Compound, Symmetry, System, Functional, Remark, Typical Nb–Nb nearest-neighbor distance [Å], Typical nearest-neighbor distance from Nb to Al [Å], Typical Al–Al nearest-neighbor distance [Å]
tetragonal niobium trialuminide, "I4/mmm, #139", "anti-site disordering, tetragonal D022, degree of long-range order 0.00 on a scale from 0 for random to 1 for ordered", GGA-PBEsol, "a cell changed shape, which a film might not allow", 2.84, 2.76, 2.77